(1 0 0)-oriented MnMg6S8 surface (Fm-3m), Mg2MnS4-terminated, with S beneath, from the bulk band edges
functional: r²SCAN
electron affinity: 4.94 eV

(10-14)-oriented ZnLaAsO surface (R-3m), ZnO-terminated, with LaAs beneath, from the bulk band edges
functional: HSE06
electron affinity: 2.39 eV

(1 1 0)-oriented WSc2O6 surface (P42/mnm), O-terminated, with 2 O beneath, from the bulk band edges
functional: r²SCAN
electron affinity: 4.63 eV

(2 1 0)-oriented NiMgO2 surface (P4/mmm), MgO-terminated, with NiO beneath, from the bulk band edges
functional: r2SCAN+U
electron affinity: 1.47 eV

(0 0 1)-oriented CuLa2O4 surface (Cmce), terminated by a half-occupied layer of O, with O beneath, from the bulk band edges
functional: HSE06
electron affinity: 2.31 eV

(1 1 0)-oriented NbCaO4 surface (P-1), O-terminated, with O and CaNb beneath, from the bulk band edges
functional: HSE06
electron affinity: 2.52 eV

(1 0 -1)-oriented LaAsO3 surface (P21/m), As-terminated, with 2 O beneath, from the bulk band edges
functional: HSE06
electron affinity: 2.31 eV

(0 0 1)-oriented Al2GeS surface (I-42d), terminated by a half-occupied layer of Al, with GeS beneath, from the bulk band edges
functional: HSE06
electron affinity: 4.25 eV

Sr2Co(BO3)2 (C2/m), (001) surface, ending in Sr over 2 O, from the bulk band edges
functional: HSE06
electron affinity: -0.11 eV

(1 1 0)-oriented HgAg2GeTeS3 surface (Cm), terminated by a half-occupied layer of Hg, with Te beneath, from the bulk band edges
functional: r2SCAN+rVV10
electron affinity: 4.80 eV

(01-15)-oriented α-GaAgO2 surface, terminated by a half-occupied layer of Ag, with O beneath, from the bulk band edges
functional: HSE06
electron affinity: 3.44 eV

ZnV3O8 (P1), (1-10) surface, ending in O over O and Zn, from the bulk band edges
functional: r²SCAN
electron affinity: 5.92 eV

(1 0 0)-oriented FeCs5O4 surface (P21/c), Cs-terminated, with O and Cs beneath, from the bulk band edges
functional: r2SCAN+U+rVV10
remark: The ionisation energy lies outside the usual range, so it may be wrong
electron affinity: -0.75 eV

BaMg2P2 (I4/mmm), (103) surface, ending in Mg over P, from the bulk band edges
functional: r²SCAN
electron affinity: 2.83 eV

(0 1 -1)-oriented C12H12Br2N2Zn surface (P-1), terminated by H (out of CH3), with CH (out of ZnCH2), a half-occupied layer of C, N, 2 H (out of 3 H) and CH beneath, from the bulk band edges
functional: HSE06
electron affinity: 2.14 eV

Bi2Mg4O9 (P-3c1), (10-10) surface, ending in O over Mg2O, O, O and Bi2O, from the bulk band edges
functional: r²SCAN
electron affinity: 5.03 eV